1. Ti2FeRu in Fm-3m: r²SCAN crystallographic density Dx 7.71 g/cm³, atomization energy per atom 5.60 eV per atom, Fermi-level density of states 0.212 per eV per atom